Computed values

pristine Ir(111) slab, band of the antisymmetric deformation of CH3 bonded to Si (mixed with the antisymmetric deformation of CH3 bonded to N; umbrella of CH3 bonded to N; 5 modes per cell) at the reacting site after the step SiMe3* → SiMe2* + Me* (earlier: SiMe3(NMe2) dissociates at its bond to NMe2), A_cell = 1.0 nm²
functional: GGA-PBEsol
remark: such values missed their lab check in r2SCAN+rVV10; the product may have lower forms
harmonic band position averaged over modes with intensities as weights: 1345 1/cm

single Cl-for-O substitution in an amorphous oxide with cation composition In:Ga:Zn = 3:2:1, Fermi level at the conduction-band minimum, relative to ½Cl2 and ½O2
functional: DD-PBE0
remark: a learned potential made the glass; not checked against measurements
formation energy standard deviation among defect sites, charge +1: 0.56 eV

product complex of the gas-phase protolysis W((CH3)3CN)2(N(CH3)2)2 + CH3OH → W((CH3)3CN)2(N(CH3)2)(CH3O) + HN(CH3)2, 2S+1 = 1
functional: ωB97X-D3(BJ)
distance between the H and N atoms that become bonded in the reaction: 1.01 Å
H-N Mayer bond order (bond formed by the reaction): 0.95

(101) surface of α-cristobalite SiO2 with 4.9 Q³ silanols/nm², band of the O-H stretch of OH bonded to La (one mode per cell) at the reacting site before the step La-O-H* + HfCl4 → La-O-HfCl3* + HCl (earlier: LaCp3 binds at O-H and loses Cp as CpH, then H2O replaces the grafted group's Cp with OH, releasing CpH (twice)), A_cell = 1.6 nm²
functional: r²SCAN+rVV10
remark: not checked against measurements; other bonds also changed, which the equation doesn't show
integrated IR absorption intensity per cell, polarised along the surface normal: 65 km/mol

bare TiO2 anatase (101) surface, C atom (in C8H24N4Ta; bonded to 3 H and N; C-N 1.47 Å; one of 6 alike) of the adsorbed product of the step Ta(NMe2)5 → Ta(NMe2)4* + NMe2*, at a coverage of 0.86/nm²
functional: r²SCAN on r²SCAN+rVV10 geometries
remark: the product may have lower forms
Q_Bader of C (ground state): 0.30 e
Bader atomic charge q(C) in the core-hole final state, hole charge counted: -0.80 e
Bader electron gain ΔN of the adsorbate in response to core ionization (overestimates the transferred charge): 0.20
initial-state ΔBE(C 1s) range across like atoms (max − min): 0.20 eV

F diffusion along the Σ13 (431)[-111] symmetric tilt grain boundary in bcc W
functional: RPBE
remark: the same calculation in r2SCAN missed its lab check
F interstitial migration barrier along [-111]: 0.59 eV
F interstitial migration barrier along [2-57]: 2.12 eV

quartz-type germanium(IV) oxide, F at the O position neighboring F at the O position (F_{O}–F_{O}), charge +1, spin 1/2, about C1 symmetry, nucleus: F with 1 Ge at 1.79 Å, part of the defect, 2.18 Å from the atom with the most spin
functional: HSE06
remark: this charge is never the stable one; in a test radical the isotropic part was over 25% off the all-electron value
a_iso(¹⁹F): 755 MHz
anisotropic ¹⁹F hyperfine constant b (A∥ = a + 2b): 152 MHz

Mg solute atom at the [1-10]-axis Σ11 symmetric tilt CSL boundary on the (332) plane of fcc Al, one segregated atom for every 1.12 nm² of boundary
functional: GGA-PBEsol
remark: only its sign in r2SCAN was checked against measurements
solute-induced change in the work of separation per solute atom in the Rice-Wang model, lowest-energy site on either fracture surface (negative = embrittling): -0.26 eV

amorphous indium gallium zinc oxide with an atomic ratio of In:Ga:Zn = 4:1:1, Ga atom (bonded to 4 O; 2.72 Å from the defect) at interstitial H (charge +1; as a hydroxyl; nearest metals Ga at 2.7 Å, Ga at 2.7 Å, In at 2.8 Å, In at 2.8 Å and In at 3.0 Å)
functional: LAK on r²SCAN geometries
remark: such values missed their lab check; a learned potential made the glass
⁷¹Ga quadrupolar coupling constant C_Q: 16.3 MHz

amorphous In-Zn-O with In:Zn = 1:1, O atom (bonded to 3 In; to 4 In without the defect; 3.77 Å from the defect) at an O vacancy (charge +2; the missing O was bonded to 3 In and 1 Zn; nearest metals Zn at 1.8 Å, In at 2.5 Å, In at 2.7 Å, In at 2.7 Å and Zn at 3.0 Å)
functional: r²SCAN
remark: such values missed their lab check; a learned potential made the glass; includes a lasting rearrangement of the glass
NQCC C_Q for ¹⁷O: 3.28 MHz
quadrupole asymmetry parameter η: 0.28

NiSi (space group Pnma), Br trapped at a vacancy of Ni, Br next to 5 Ni and 3 Si, one Si atom moved from its own site to a site of Ni, including the vacancy's formation, Br taken from Br2 gas, removed Ni referred to the pure element
functional: r²SCAN
remark: not checked against measurements
dissolution energy neglecting zero-point vibrations: 5.55 eV
solution energy E_sol including zero-point energy: 5.57 eV

alpha-molybdenum monoboride, (111) single crystal, in-plane transport perpendicular to [1-10], fully diffuse surface scattering (p = 0)
functional: r²SCAN + a Boltzmann size-effect model
remark: not checked against measurements; its bulk resistivity comes from a calculation that missed its lab check
electrical resistivity at T = 295 K for a square cross-section interconnect line with 5 nm width: 46.3 μΩ cm
electrical resistivity at T = 295 K for a square cross-section interconnect line with 10 nm width: 30.8 μΩ cm
electrical resistivity at T = 295 K for a square cross-section interconnect line with 20 nm width: 23.1 μΩ cm